Task: estimate the HSE06 result for MoSi31 (space group Cm, monoclinic).
Answer: calculated band-gap energy 1.2 eV